DFT results

Calculations on the reaction Hf-O + CH3OH → Hf-OCH3 + H-O of one molecule with one Hf-O bond in amorphous HfSiO4 (at one 2.19 Å bond picked as typical, with the attacked Hf bonded to 7 O, and the leaving O to 1 Si and 2 Hf at angles of 87° and 136° to the bond) with r²SCAN on r²SCAN+rVV10 geometries (remark: barely checked against measurements; a learned potential made the glass; other bonds change too; probably about 0.2 eV too low, to judge by coupled cluster on molecules; the search is unsure in glasses with a metal; includes the molecule's move from another atom, where it may react more easily; the attacked bond doesn't fully break) yield an activation barrier (from the molecule's lowest state beside the bond) of 2.99 eV.

With r²SCAN+rVV10, we obtain for the reaction La-O + CH3OH → La-OCH3 + H-O of one molecule with one La-O bond in LaAlO3 in the amorphous state (reaction at one typical 2.33 Å bond, where the attacked La has 7 O ligands and the departing O binds 1 Al and 2 La at 98° and 131° to that bond) (remark: barely checked against measurements; a learned potential made the glass; other bonds change too; probably about 0.2 eV too low, to judge by coupled cluster on molecules; the search is unsure in glasses with a metal; the attacked bond doesn't fully break; a higher saddle may lie on the way) an activation barrier (from the molecule's lowest state beside the bond) of 0.93 eV.